First-principles data

HSE06@PBE run on SnZrF₆, sheet finished: computed band gap = 6.48 eV
PBEsol run on Mn₂NiSi [F4̄3m], same cell size and shape as Mn₂RuSi finished: density of states within about 0.2 eV of the Fermi level = 0.953 states/eV per atom, mean Fermi velocity = 1.352 10⁵ m/s, spin polarisation near the Fermi level = 45.03 %, largest spin moment on one atom = 2.718 μB
PBE run on Hg₂BiBr [R3̄m], at a pressure of 6 GPa finished: density of states within about 0.2 eV of the Fermi level = 0.442 states/eV per atom, mean Fermi velocity = 6.781 10⁵ m/s
r2SCAN run on CoWP [Pnma], applied [010]–[001] shear of +3.6% finished: density of states within about 0.4 eV of the Fermi level = 0.558 states/eV per atom, energy relative to the unstrained cell = 6.085 meV/atom, shear stress = 4.476 GPa
PBEsol run on rock-salt yttrium monoselenide [Fm3̄m] finished: density of states within about 0.2 eV of the Fermi level = 0.492 states/eV per atom, mean Fermi velocity = 8.541 10⁵ m/s, Drude plasma energy (mean over directions) = 6.527 eV, resistivity times mean free path, ρλ (mean over directions) = 10.52 10⁻¹⁶ Ω m²
HSE06 run on AlCu₂InO₄ [P3̄m1], under biaxial strain of -2.4% in the (0001) plane, other dimensions fixed finished: computed smallest direct gap = 3.474 eV
PBE+D3 run on B2Al2Sb3As [R3m] finished: computed band gap = 0.00 eV
PBEsol run on Cu₂Co₂AsSb [P4mm], uniaxial [110] strain of +0.75% finished: magnetic moment = 0.01 μB/atom